Simulation summary

compound & space group & system & functional & frequency below which heat is carried in 100 nm grains (50%) [cm-1] & frequency below which heat is carried in 100 nm grains (90%) [cm-1] \\
\hline
Zn$_{2}$HfO$_{4}$ & C2/m, #12 & at 300 K & DFT (r2SCAN) & 77 & 230 \\
FeVAsO$_{6}$ & P4$_{2}$nm, #102 & at 300 K & r2SCAN+U & 133 & 296 \\
Y$_{6}$TeO$_{12}$ & R$\bar{3}$, #148 & at 600 K & DFT (r2SCAN) & 79 & 234 \\
GeSbTe$_{3}$ & R$\bar{3}$, #148 & at 300 K & r2SCAN+rVV10 & 31 & 77 \\
Zn2Mn3O8 & C2/m & at 300 K & r2SCAN+U & 91 & 304 \\
LaInS$_{3}$ & P2$_{1}$/m, #11 & at 300 K & r2SCAN+rVV10 & 52 & 144 \\
Ba$_{5}$CrN$_{5}$ & C2/m, #12 & at 600 K & r2SCAN+rVV10 & 34 & 107 \\
AgSb$_{5}$O$_{13}$ & Cmcm, #63 & at 600 K & DFT (r2SCAN) & 104 & 331 \\
AgAlSiO$_{4}$ & I$\bar{4}$, #82 & at 600 K & DFT (r2SCAN) & 146 & 495 \\
2H-copper indium oxide & P6$_{3}$/mmc, #194 & at 300 K & DFT (r2SCAN) & 86 & 192 \\
La$_{2}$Al$_{2}$GeS$_{8}$ & Cmc2$_{1}$, #36 & at 600 K & DFT (r2SCAN) & 41 & 155 \\
MgScInS4 & Imma & at 600 K & DFT (r2SCAN) & 59 & 158 \\